compound; space group; case; functional; result
disilicon dinitride oxide (Si2ON2); Cmc2_1; Cl at an interstitial site (Cl_i); HSE06; "distance from the Cl atom to its nearest neighbour, N (charge +1) 1.76 Å; distance from the Cl atom to its nearest neighbour, O (charge 0) 2.26 Å; distance from the Cl atom to its nearest neighbour, O (charge -1) 2.66 Å"
InAl7N8; Cm; interstitial Cl, an ordered alloy; HSE06; "distance from the Cl atom to its nearest neighbour, N (charge +1) 1.68 Å; distance from the Cl atom to its nearest neighbour, N (charge 0) 2.06 Å; distance from the Cl atom to its nearest neighbour, Al (charge -1) 2.08 Å"